Calculated properties

Crystal	Space group	System	Functional	Remark	Result
aqueous cleavage of the Ge-Si bond of Ge(OSiH3)(SiH3)2-SiH3 (a cluster model of SiGe under its native oxide) by F⁻	-	3 further explicit waters, etchant at 1 mol/L, associative path	B3LYP-D4/C-PCM	this method missed its lab check; ωB97M-V's barriers for Ge and SiGe are far above those from measured etch rates	ΔG(lower → upper point) at T = 25 °C using the barrier-determining pair from ωB97M-V 158.2 kJ/mol
iPrOH adsorbed on bare TiN(111), ending in Ti	-	coverage 1.08 per nm², intact	r²SCAN+rVV10	the slab's magnetism is unchecked; the slab's magnetism is probably much exaggerated; at best metastable, as a reacted form is lower in r2SCAN+rVV10	shortest O-Ti bond length between adsorbate and surface 2.29 Å; largest change in d(C–O) from the free to the adsorbed molecule 0.071 Å; largest change in d(O–H) from the free to the adsorbed molecule 0.020 Å; largest C-C bond length change upon adsorption -0.015 Å
*Ti(N(CH3)2)2Cl2 + *AlI2 → *Ti(N(CH3)2)2Cl + *AlClI2 on γ-TiAl(110) (Al-terminated)	-	-	r²SCAN+rVV10//rev-vdW-DF2	this method puts whole depositions too far uphill; the slab's lower magnetic state isn't used	ΔE_rxn (species adsorbed separately) 0.17 eV
low-density non-crystalline InGaZnO4 (mass density 5.24 g/cm³)	-	O atom (bonded to 2 In, 1 Ga and 1 Zn; 3.96 Å from the defect) at interstitial H (charge +1; as a hydroxyl; nearest metals Zn at 2.4 Å, In at 2.5 Å, In at 2.7 Å, In at 2.7 Å and Zn at 3.6 Å)	HSE06 on r²SCAN geometries	such values missed their lab check; a learned potential made the glass	¹⁷O QCC (C_Q) 2.48 MHz
clean m-HfO2(001)	-	etch step SF6(g) → 2 F (each on 2 Hf) + SF4 (on 1 O) (SF6 breaking its S-F bond), 1.06 nm² cell	transition-state theory on r²SCAN+rVV10	not checked against measurements; the surface is metastable, as it has a lower form	log10 r (r in s⁻¹ per free site) from the gas phase at 1 Torr, 25 °C -7.3; log10 r (r in s⁻¹ per free site) from the gas phase at 1 Torr, 250 °C -2.7; log10 r (r in s⁻¹ per free site) from the gas phase at 1 Torr, 600 °C 0.1; base-10 logarithm of the forward rate constant in s⁻¹ at 25 °C, with the adsorbed state as the initial state -3.6; base-10 logarithm of the forward rate constant in s⁻¹ at 250 °C, with the adsorbed state as the initial state 3.9; base-10 logarithm of the forward rate constant in s⁻¹ at 600 °C, with the adsorbed state as the initial state 8.0
clean (110) surface of RuAl	-	surface Ru atom (bonded to 6 Al and 4 Ru, and to C and O of the adsorbate; 0.1 Å above the adsorbate-free surface's top heavy atom; one of 3 alike) beside intact adsorbed W(CO)6, coverage 1.00 per nm²	PBEsol ΔSCF on r²SCAN+rVV10 geometries	its lab check passed, but had no case like this; its calibration, in a metal, may not carry over; at best metastable, as a reacted form is lower	Ru 3d5/2 core-level binding energy relative to E_F (calibrated against one experimental peak) 278.98 eV
Ba3Hg10In	Immm	r2SCAN structure, axes a < b < c	HSE	-	mean Fermi velocity v_F 6.08 ×10⁵ m/s
CH3NC* dissociation into CH3N* and C* on Mo(321)	-	-	optB88-vdW//rev-vdW-DF2	the same calculation in rev-vdW-DF2 missed its lab check	activation energy from the adsorbed reactant 0.80 eV
GeSi3	P-4m2	Ca on Si's site, an ordered alloy, on the 2g site with 2 Si + 2 Ge neighbours at a mean 2.38 Å	HSE	this charge state isn't settled	minimum Ca–Ge interatomic distance in charge state -2 2.81 Å; Ca displacement from the ideal lattice site, charge state -2 0.99 Å
iron film strained to the in-plane lattice constant of bare TiC(100)	-	-	r²SCAN+rVV10	-	lattice mismatch strain with respect to the film's own bcc (100) (positive for a film in tension) 7.0 %
CCHCHCHC(C)CHC(a) → CCHC(C)CHCHCC(a) + H(a) on the Ru(0001) facet	-	-	rev-vdW-DF2	not checked against measurements	ΔE_rxn (species adsorbed separately) 0.24 eV
neutral aqueous hydrolysis of Ge(OH)3-H at the Ge–H bond	-	3 further explicit waters, in pure water, associative path	PBE0-D3(BJ)/SMD//B3LYP-D4	this method missed its lab check; the change with temperature is unreliable; ωB97M-V's barriers for Ge and SiGe are far above those from measured etch rates	common logarithm of the transition-state theory (TST) rate per bond per second in pure water at 80 °C -8.3; common logarithm of the transition-state theory (TST) rate per bond per second in pure water at 160 °C -5.9